DFT results

InGaAlN3 in P3m1, (11-20) surface, 8.1 Å film by HSE06@PBE -> theoretical band gap 2.03 eV